Computed values

compound, case, theory, remark, result
BHCl(ads) → BCl(ads) + H(ads) on the Co(0001) surface, -, optB88-vdW//rev-vdW-DF2, the same calculation in rev-vdW-DF2 missed its lab check, forward activation barrier from the adsorbed reactant 0.06 eV
reaction Cu(acac)* → Cu(CH3C(O)CHC(CH2)O)* + H* on Cu(111), acac: acetylacetonate, optB88-vdW//rev-vdW-DF2, the same calculation in rev-vdW-DF2 missed its lab check, forward activation barrier from the adsorbed reactant 1.38 eV
elementary step CHCHCHCHCHCH* + * → CHCHCHCH* + C2H2* on Mo(110), -, r2SCAN+rVV10//rev-vdW-DF2, the same calculation in rev-vdW-DF2 missed its lab check, forward activation barrier from the adsorbed reactant 0.52 eV
"loss of one H atom from adsorbed Ti(NH2)I2 to the N/Ti-terminated TiN(100) surface, leaving Ti(NH)I2* and H*", -, RPBE//rev-vdW-DF2, -, forward activation barrier from the adsorbed reactant 1.01 eV
surface decomposition of SiBrI2* to SiI2* + Br* on the Si termination of tetragonal-phase WSi2(112), -, rev-vdW-DF2, this method missed its lab check; the saddle has no imaginary mode on a rigid slab, forward activation barrier from the adsorbed reactant 0.09 eV
reaction Ir(MeCp)(chd)* → Ir(cyclo[C(CH2)CHCHCHCH])(chd)* + H* on Ir(211), "chd: 1,3-cyclohexadiene", rev-vdW-DF2, this method missed its lab check, forward activation barrier from the adsorbed reactant 1.42 eV; saddle-point energy with respect to the gaseous reactant -3.49 eV
CH3C(CH2)CH3(a) → CH3C(CH2)CH2(a) + H(a) on the Al-terminated (100) face of RuAl, -, r2SCAN+rVV10//rev-vdW-DF2, the same calculation in rev-vdW-DF2 missed its lab check, forward activation barrier from the adsorbed reactant 1.17 eV; saddle-point energy with respect to the gaseous reactant 0.51 eV
surface reaction Ta(NH2)F2(ads) → Ta(HF)(NH)F(ads) on N-terminated ε-TaN(10-11), -, r2SCAN+rVV10//rev-vdW-DF2, the same calculation in rev-vdW-DF2 missed its lab check, forward activation barrier from the adsorbed reactant 2.31 eV